Simulation summary

1. rutile WO₂: HSE12s calculated electronic band gap 0.00 eV
2. Mg₂HfO₄ in C2/m, monoclinic: r²SCAN mean distance d_avg of the 6 nearest atoms from the Hf site 2.095 Å
3. Ca₂RuPdZn in Imm2, orthorhombic: WC electronic DOS in a window of about ±0.2 eV centered on the Fermi energy 0.602 states/eV per atom
4. SrTiF₆ in R3̄m, rhombohedral: r²SCAN (remark: without LO-TO splitting) top zone-centre optical mode 633 cm⁻¹
5. tetragonal CsO₂ in I4/mmm, tetragonal, -1.2% (001) biaxial strain: WC (remark: doubtful: the average over energy may be far from the value at the Fermi level itself, and can even change the other way) electronic DOS in a window of about ±0.2 eV centered on the Fermi energy 2.261 states/eV per atom
6. HgSnAs₂ in Pmn2₁, orthorhombic: SevenNet-0 (machine-learned potential) mean atomic volume 30.3 A^3/atom
7. Hf₆Zn₄InPb in I4/mmm, tetragonal, (001) in-plane biaxial strain of +3%, no out-of-plane cell relaxation: r²SCAN electronic DOS in a window of about ±0.4 eV centered on the Fermi energy 0.736 states/eV per atom, mean in-plane stress σ∥ (positive = tensile) 6.405 GPa
8. Cs₂TiBr₄I₂ in C2/m, monoclinic, cell parameters taken from Rb₂TiBr₄I₂: r²SCAN average distance from each atom to its closest neighbor 2.860 Å, mean distance d_avg of the 12 nearest atoms from the Cs site 3.863 Å
9. Cu₂CdSiSe₂Te₂ in Fmm2, orthorhombic: GGA-PBEsol calculated electronic band gap 0.19 eV
10. Hf₄Ta₄Ti₇Mn in P4̄3m, cubic, cell parameters taken from Hf₄Ta₄MnRu₇: OFR2 electronic DOS in a window of about ±0.4 eV centered on the Fermi energy 1.451 states/eV per atom
11. SnGe₃Se₃Te in Amm2, orthorhombic, -1% (100) biaxial strain: HSE06 length of lattice vector a 4.126 Å, lattice constant b 8.136 Å, length of lattice vector c 11.74 Å, crystallographic density Dx 5.906 g/cc, average distance from each atom to its closest neighbor 2.676 Å, d_min(Se–first shell) 2.552 Å
12. MgCN2 in R-3m: HSE06 mean atomic volume 10.9 A^3/atom
13. C₁₀Br₂₂ in P1̄, triclinic: HSE06+D3(BJ) (remark: doubtful: the cells may differ in a second way, such as a distortion that only some of them made, so their differences needn't come from the stated change) E_form 0.18 eV/atom
14. ScAl₂Ga₂N₅ in I4̄m2, tetragonal, +1% (001) biaxial strain: HSE06 calculated minimum direct band gap 3.731 eV, strain energy Es 1.737 meV/atom, mean in-plane stress σ∥ (positive = tensile) 2.421 GPa
15. Zr₆FeCd₅ in Immm, orthorhombic, under 4 GPa: r²SCAN mean atomic volume 19.9 A^3/atom
16. BaHfSb2O8 in P-3m1: DD-r2SCANH calculated minimum direct band gap 5.682 eV
17. TiMo₂S₈ in P3̄m1, trigonal: GFN1-xTB (tight binding) mean atomic volume 22.5 A^3/atom
18. MoRuIrO₆ in P3m1, trigonal, -3.6% (0001) biaxial strain: HSE06 (remark: doubtful) calculated electronic band gap 0.51 eV
19. CaPbSeO₆ in P312, trigonal: DD-PBE0 calculated electronic band gap 3.69 eV
20. InGa₃N₂As₂ in R3m, rhombohedral, under 4 GPa: r²SCAN calculated electronic band gap 0.00 eV
21. Hf₂NbGe₂ in P4/mbm, tetragonal: GGA-PBEsol lowest optical-branch frequency at the BZ center (negative for an imaginary mode) 82.18 cm⁻¹
22. In₂Ga₃P₅ in Cm, monoclinic, uniaxial strain ε = +1.2% along [010]: SevenNet-0+D3(BJ) (machine-learned potential) mean atomic volume 22.2 A^3/atom
23. rutile SnO₂ in P4₂/mnm, tetragonal, uniaxial strain ∥ [110]: +1.6%, transverse dimensions constant: HISS calculated electronic band gap 4.21 eV; vs lab value: SnO2 (P42/mnm): band gap = 3.6 eV (n-type)
24. HP1-SiS₂: HSE06+D3 calculated minimum direct band gap 4.527 eV, hole conductivity effective mass (directional harmonic mean) 1.564 m₀
25. Co2GeSi in Pmma: GGA-PBEsol electronic DOS in a window of about ±0.2 eV centered on the Fermi energy 1.185 states/eV per atom, electron spin polarization in an energy window around EF -55.93 %, highest spin moment of any atom 0.478 μB
26. Ag₂ZnSiO₄ in Pc, monoclinic, (001) in-plane biaxial strain of +1.6%, no out-of-plane cell relaxation: GGA-PBEsol electron band mass 0.30 m₀
27. Sn₂PtS₆ in P3̄m1, trigonal: M06-2X calculated minimum direct band gap 4.453 eV
28. Fe₄Co₆Pd₅Pt in P1̄, triclinic: vdW-DF2 net magnetization 1.46 μB per atom
29. Ti₅Pt₄Au in P4/mmm, tetragonal: LDA (remark: doubtful: it includes the strain energy of another functional's geometry) E_form -0.81 eV/atom
30. Ag₄Ge₂S₄TeSe in Cm, monoclinic, -2% (001) biaxial strain: GGA-PBEsol mean atomic volume 23.1 A^3/atom
31. Zn₄SSe₃ in Pmn2₁, orthorhombic: MS0 calculated electronic band gap 2.04 eV
32. KNa2AsO4 in I-42m: MACE-MPA-0 (machine-learned potential) shear modulus (VRH average) 18.80 GPa, isotropic Young's modulus in the Voigt–Reuss–Hill (VRH) scheme 48.79 GPa, Poisson's ratio (Voigt–Reuss–Hill average) 0.297, isotropic aggregate VP 4.721 km/s, transverse acoustic velocity vT in polycrystalline form 2.535 km/s, Debye temperature (elastic) 335.2 K